First-principles data

amorphous SiO2 with 4.1 OH per nm², reaction C2H3O2* + NH3 → AcOH + NH2* at a full inhibitor layer of acetic acid (bound by AcOH + OH* → C2H3O2* + H2O; 3.4 per nm²), 1.45 nm² cell, gas at 10 Pa by transition-state theory on rev-vdW-DF2//r²SCAN+rVV10 (remark: r2SCAN+rVV10 missed its lab check on layers' densities and losses; a higher saddle may lie on the way; one patch of a glass that a learned potential made; the slab has a lower form) → Ea(from adsorbed state, 250 °C) in the Arrhenius rate law 0.72 eV, log10[k(250 °C)/s⁻¹] for the adsorbed precursor state reacting 4.1, log10 of the back-reaction rate constant in s⁻¹ at 250 °C 8.1, log10 of the reaction probability per impingement at T = 250 °C -7.6
(2×1)-reconstructed Si(100) with one H on every dimer atom after H→Br exchange of 0.8 per nm², removal of one surface atom as SiBr(g), 1.18 nm² cell by rev-vdW-DF2//r²SCAN+rVV10 (remark: not checked against measurements; an upper bound) → E_rem, lowest value among the sites found, any ligands sourced from the surface 5.89 eV